Crystal & System & Theory & Remark & Harmonic wavenumber [cm-1] \\
\hline
α-cristobalite SiO₂(101) with a single-silanol density of 4.9 nm⁻² & band of the antisymmetric Si-O stretch of O bonded to two Si and Y (one mode per cell) at the reacting site before the step Y-O-H* + HfCl4 → Y-O-HfCl3* + HCl (earlier: YCp3 binds at O-H and loses Cp as CpH, then H2O replaces the grafted group's Cp with OH, releasing CpH (twice)), supercell cross-section 1.6 nm² & DFT-PBEsol & such values missed their lab check in r2SCAN+rVV10; one OH had gained or lost an atom beforehand, which the equation doesn't show & 1031 \\
β-Si₃N₄(0001) (OH: 6.0 nm⁻², NH: 6.0 nm⁻²) & gain peak (mostly the antisymmetric C-H stretch of CH3 bonded to N) in the infrared difference spectrum (after less before, reacting groups only, field normal to the surface, 20 cm-1 line width) of the step O-H* + Hf(NMe2)4 → O-Hf(NMe2)3* + HNMe2, supercell cross-section 1.5 nm² & r2SCAN+rVV10 & such values missed their lab check in r2SCAN+rVV10; the product may have lower forms & 2997 \\